- reconstructed amorphous Al₂O₃ with F, recoil ejection of F from the surface, F knocked outward at 0° to the surface normal, starting 1.58 Å below the highest atom, 2 F-Al bonds to the substrate, 1.11 nm² supercell at 0 K: r2SCAN (remark: a learned potential made the glass) mean d_F-Al to the surface prior to the kick 1.83 Å, Bader effective charge of the struck fluorine atom before momentum transfer -0.87 e, mean Bader charge on the bonded Al neighbors before the kick 2.52 e